harmonic transition-state theory on rev-vdW-DF2 predicts that HCOOH* + F* -> HCOO* + HF* on Ru (0001) (remark: this method missed its lab check on barriers; a lower minimum lies just before the saddle) has a log10 of the forward rate constant in s⁻¹ at 200 °C, per site at unit coverages of 13.0, a log10 of the forward rate constant in s⁻¹ at 300 °C, per site at unit coverages of 13.1 and a log10 of the forward rate constant in s⁻¹ at 400 °C, per site at unit coverages of 13.1.
harmonic transition-state theory on optB88-vdW//rev-vdW-DF2 gives the elementary step *HI → *H + *I on Mo(111) (remark: the same calculation in rev-vdW-DF2 missed its lab check on barriers) a log₁₀ of the forward rate constant k_f (s⁻¹) at 200 °C of 12.2, a log₁₀ of the forward rate constant k_f (s⁻¹) at 300 °C of 12.3, a log₁₀ of the forward rate constant k_f (s⁻¹) at 400 °C of 12.4, a log10 of the reverse rate constant in s⁻¹ at 300 °C, per site at unit coverages of -9.1 and a log10 of the reaction probability per incident gas molecule at 300 °C of 0.0.